With r2SCAN+rVV10, we obtain for a C atom (in C5H7O2; bonded to H and 2 C) of reacted acetylacetone (enol) (split into C5H7O2 (on Hf) and H (on N)) on amine-functionalized monoclinic HfO<sub>2</sub>(001) bearing 3.8 bridging NH<sub>2</sub> and 3.8 bridging OH groups per square nanometer (coverage 0.95 per nm²) (remark: the surface is metastable, as it has a lower form; other products may be lower) a C–H bond length of 1.08 Å, a C-C bond length (min) of 1.38 Å, a longest C–C bond of 1.43 Å and a z − z(top heavy atom of the adsorbate-free surface) of 2.1 Å. With r2SCAN+rVV10, we obtain for a C atom (in C2H6N; bonded to 3 H and N; one of 2 alike) of the adsorbed product of the step Hf(NMe2)4 → Hf(NMe2)3* + NMe2* on bare Ir(111) (coverage 0.98 per nm²) (remark: the product may have lower forms) a C–H bond length of 1.10 Å, a C–N bond length of 1.47 Å and a z − z(top heavy atom of the adsorbate-free surface) of 2.7 Å. Calculations on a C atom (bonded to 3 H and S) of intact adsorbed MeSH on (2×2)-O/Ru(0001) (0.25 ML, hcp hollow) (coverage 0.99 per nm²) with r2SCAN+rVV10 yield a C–H bond length of 1.09 Å, a C–S bond length of 1.82 Å and a z − z(top heavy atom of the adsorbate-free surface) of 2.2 Å. With r2SCAN+rVV10, we obtain for a surface C atom (bonded to 3 H, and to C of the adsorbate; 1.2 Å below the adsorbate-free surface's top heavy atom) beside reacted CF3COOH (turned into C3H4F3O2 (with CH3 from the slab, on Si)) on α-cristobalite SiO<sub>2</sub>(101) with OSiMe3 and OH coverages of 2.4 and 2.4 nm⁻² (coverage 0.61 per nm²) (remark: one of several forms of this termination; other products may be lower) a C–H bond length of 1.09 Å and a C–C bond distance to the adsorbed species of 1.51 Å. With r2SCAN+rVV10, we obtain for a C atom (bonded to 3 H and C; one of 3 alike) of intact adsorbed tBuNH2 on clean Si(100)-p(2×2) with buckled dimers (coverage 0.85 per nm²) a C–H bond length of 1.09 Å, a bond length d(C-C) of 1.52 Å and a z − z(top heavy atom of the adsorbate-free surface) of 2.8 Å. With r2SCAN+rVV10, we obtain for a C atom (bonded to 3 H and O; one of 4 alike) of intact adsorbed Sn(OMe)4 on (0001)-oriented α-Al<sub>2</sub>O<sub>3</sub> with its surface hydroxylated to 15.3 bridging OH per nm² (coverage 0.73 per nm²) a C–H bond length of 1.09 Å, a C–O bond length of 1.42 Å and a z − z(top heavy atom of the adsorbate-free surface) of 3.1 Å. With r2SCAN+rVV10, we obtain for a C atom (bonded to H and 2 C, and to Si of the surface; one of 2 alike) of intact adsorbed CpH on bare CoSi2(111), ending in a Si-Co-Si trilayer (coverage 0.91 per nm²) a C–H bond length of 1.09 Å, a C-C bond length (min) of 1.50 Å, a longest C–C bond of 1.55 Å, a bond length between adsorbate C and surface Si of 1.94 Å and a z − z(top heavy atom of the adsorbate-free surface) of 1.9 Å. With r2SCAN+rVV10, we obtain for a C atom (bonded to H and 2 C, and to 2 W of the surface; C-C 1.44 to 1.45 Å, C-surface W 2.56 to 2.57 Å) of intact adsorbed PhSH on bare W(110) (coverage 0.88 per nm²) (remark: at best metastable, as a reacted form is lower) a C–H bond length of 1.08 Å and a z − z(top heavy atom of the adsorbate-free surface) of 2.3 Å. Calculations on a C atom (in C9H17HfN2; bonded to H, 2 C and Hf; one of 5 alike) of the adsorbed product of the step N-H* + HfCp(NMe2)3 → N-Hf(C5H5)(NMe2)2* + HNMe2 on β-Si3N4(0001) with 6.0 NH2 and 6.0 NH per nm² (coverage 0.67 per nm²) with r2SCAN+rVV10 (remark: the product may have lower forms) yield a C–H bond length of 1.08 Å, a C-C bond length (min) of 1.41 Å, a longest C–C bond of 1.42 Å, a C–Hf bond length of 2.54 Å and a z − z(top heavy atom of the adsorbate-free surface) of 4.1 Å. Calculations on a C atom (in C6H6, which has no bond to the surface; bonded to H and 2 C; one of 6 alike) of reacted Mo(C6H6)2 (split into C6H6Mo (on Mo and O) and C6H6 (with no bond to the surface)) on Mo(110), with half a layer of O in threefold hollows (2×1) (coverage 0.89 per nm²) with r2SCAN+rVV10 (remark: other products may be lower) yield a C–H bond length of 1.09 Å, a bond length d(C-C) of 1.39 Å and a z − z(top heavy atom of the adsorbate-free surface) of 2.3 Å. Calculations on a C atom (bonded to H and 2 C) of intact adsorbed aniline on adsorbate-free Co(0001) (coverage 1.19 per nm²) with r2SCAN+rVV10 yield a C–H bond length of 1.09 Å, a C-C bond length (min) of 1.43 Å, a longest C–C bond of 1.44 Å and a z − z(top heavy atom of the adsorbate-free surface) of 2.0 Å. With r2SCAN+rVV10, we obtain for a C atom (in CH3; bonded to 3 H, and to Si of the surface) of reacted AlMe3 (split into C2H6Al (on Ni and Si) and CH3 (on Si)) on pristine (010) facet of Pnma NiSi (smallest lattice constant b) (coverage 0.89 per nm²) (remark: the thin slab distorts; the surface is metastable, as it has a lower form; other products may be lower) a C–H bond length of 1.09 Å, a bond length between adsorbate C and surface Si of 1.89 Å and a z − z(top heavy atom of the adsorbate-free surface) of 2.0 Å.